Simulation summary

Q: What does r2SCAN meta-GGA give for HfGeH (Cmcm)?
A: The calculated band gap is 0.0 eV.

Q: What does HSE06 hybrid DFT give for Nb1 O3 Rb1 (Pbcm)?
A: The calculated band gap is 5.4 eV.